First-principles data

| Crystal | System | Theory | Remark | Average segregation energy per impurity atom with respect to its preferred site in bulk CoSi₂ (negative = favourable) [eV] |
|---|---|---|---|---|
| Cl at the asymmetric 61.9° grain boundary (1 -5 5)/(-7 -1 1) (Σ17) in fluorite CoSi2 | lowest arrangement found, 3.96 solute atoms per nm² | PBEsol | not checked against measurements; the solute changed the boundary's structure; a lower structure may exist | -4.35 |